## Ni$_4$Cu$_3$Co (P4/mmm, tetragonal)
EAM (force field) results
Voigt–Reuss–Hill shear modulus: 74.44 GPa
VRH-averaged elastic modulus E: 192.1 GPa
stiffness matrix element C11: 278.7 GPa
stiffness matrix element C12: 59.04 GPa
stiffness matrix element C13: 123.9 GPa
stiffness matrix element C33: 204.9 GPa